Simulation summary

Formula	Method	Remark	Result
amorphous Sn₀.₄₃Ga₀.₃₇Al₀.₁₃Zn₀.₀₇O₁.₆₈	r2SCAN+rVV10	a learned potential made the glass	average Born effective charge of Al 2.85 e; average Born effective charge of Ga 3.02 e; average Born effective charge of O -2.01 e; average Born effective charge of Sn 4.02 e; average Born effective charge of Zn 2.22 e
amorphous Hf₀.₅₆Ti₀.₄₄O₂	r2SCAN+rVV10	a learned potential made the glass	average Born effective charge of Hf 5.22 e; average Born effective charge of O -2.55 e; average Born effective charge of Ti 4.87 e